Calculated properties

formula, symmetry, system, theory, remark, calculated band gap without the fault [eV]
CdSe, No. 216, "coherent (111) twin boundary, rotational twin, periodic images 36 Å apart", HSE06 on r2SCAN geometries, not checked against measurements, 1.486